DFT results

Task: estimate the HSE06 hybrid DFT result for Li3TcH7 in P1.
Answer: computed VBM–CBM gap 1.90 eV